First-principles data

CaOS3Y2 in Cm, No. 8; r2SCAN+D3(BJ)-ATM; CBM effective mass: 0.92 mₑ
Cd3MgSeTe3 in Pm, No. 6; DFT-PBEsol; CBM effective mass: 0.08 mₑ
Au3CsTe2 in P-3m1, No. 164; MS2 (remark: doubtful); CBM effective mass: 0.35 mₑ
AuCs2I3Rb2 in Cmmm, No. 65; DFT-r2SCAN; CBM effective mass: 0.80 mₑ
Al3As2InSb2 in Cm, No. 8; DFT-PBEsol; CBM effective mass: 0.10 mₑ
AgAlMg2S4 in I-42m, No. 121; DFT-PBEsol; CBM effective mass: 0.23 mₑ
F6InMgTlZn in F-43m, No. 216; HISS+SOC; CBM effective mass: 0.45 mₑ
Na3La3S3Te2Se in Cm; r2SCAN+SOC (remark: doubtful); CBM effective mass: 0.65 mₑ